- calcium tellurite (space group No. 14): r2SCAN meta-GGA Ca-site bond length averaged over the 7 nearest neighbours 2.491 Å